Simulation summary

Calculations on Cd3Sr4Li2P6 [Cmcm] with r²SCAN yield a P–P nearest-neighbor distance of 2.28 Å, a Li–P nearest-neighbor distance of 2.45 Å, a Cd–P nearest-neighbor distance of 2.61 Å and a Sr–P nearest-neighbor distance of 3.09 Å. With r²SCAN, we obtain for CaSi23 [Pm-3n] a Si–Si nearest-neighbor distance of 2.34 Å and a Ca–Si nearest-neighbor distance of 3.24 Å. With r²SCAN+U+rVV10, we obtain for MnCu2K3Br9 [P-3m1] a Cu–Br nearest-neighbor distance of 2.54 Å, a Mn–Br nearest-neighbor distance of 2.60 Å and a K–Br nearest-neighbor distance of 3.60 Å. With r²SCAN+rVV10, we obtain for TiSbS3 [Pnma] a Ti–S nearest-neighbor distance of 2.38 Å and a Sb–S nearest-neighbor distance of 2.51 Å. Calculations on Cu2Cs3Cl5 [Pnma] with r²SCAN+rVV10 yield a Cu–Cl nearest-neighbor distance of 2.21 Å and a Cs–Cl nearest-neighbor distance of 3.34 Å. Calculations on Al8LaSr3 [R3m] with r²SCAN yield an Al–Al nearest-neighbor distance of 2.88 Å, a La–Al nearest-neighbor distance of 3.38 Å and a Sr–Al nearest-neighbor distance of 3.39 Å. With r²SCAN, we obtain for Al2CuY3 [P4/mmm] an Y–Cu nearest-neighbor distance of 3.00 Å and an Y–Al nearest-neighbor distance of 3.13 Å. Calculations on Zr5CaBa4O15 [I-42m] with r²SCAN yield a Zr–O nearest-neighbor distance of 2.07 Å, a Ca–O nearest-neighbor distance of 2.53 Å and a Ba–O nearest-neighbor distance of 2.75 Å. With r²SCAN+U, we obtain for Pd4Cu3LaO12 [Im-3] a Cu–O nearest-neighbor distance of 1.94 Å, a Pd–O nearest-neighbor distance of 2.02 Å and a La–O nearest-neighbor distance of 2.64 Å. Calculations on Ba2SeS6 [P-1] with r²SCAN+rVV10 yield a S–S nearest-neighbor distance of 2.05 Å, a Se–S nearest-neighbor distance of 2.24 Å and a Ba–S nearest-neighbor distance of 3.14 Å. With r²SCAN+U, we obtain for KFe2(HSeO3)(SeO3)3 [P2] a H–O nearest-neighbor distance of 1.02 Å, a Se–O nearest-neighbor distance of 1.67 Å, a Fe–O nearest-neighbor distance of 1.93 Å and a K–O nearest-neighbor distance of 2.73 Å. With r²SCAN, we obtain for ScHfPt4Si2 [Amm2] a Pt–Si nearest-neighbor distance of 2.41 Å, a Hf–Si nearest-neighbor distance of 2.75 Å and a Sc–Si nearest-neighbor distance of 2.75 Å. With r²SCAN, we obtain for Fe6MnGe [P-6m2] a Fe–Fe nearest-neighbor distance of 2.45 Å, a Fe–Ge nearest-neighbor distance of 2.58 Å and a Mn–Fe nearest-neighbor distance of 2.58 Å. Calculations on Zn15V [P-6m2] with r²SCAN yield a Zn–Zn nearest-neighbor distance of 2.66 Å and a V–Zn nearest-neighbor distance of 2.68 Å. With r²SCAN+rVV10, we obtain for Mg2LiCs3Br8 [P-3m1] a Mg–Br nearest-neighbor distance of 2.43 Å, a Li–Br nearest-neighbor distance of 2.74 Å and a Cs–Br nearest-neighbor distance of 3.43 Å. Calculations on SnPd2Sr5 [I4/mcm] with r²SCAN yield a Pd–Pd nearest-neighbor distance of 2.80 Å, a Sr–Pd nearest-neighbor distance of 3.23 Å and a Sr–Sn nearest-neighbor distance of 3.55 Å.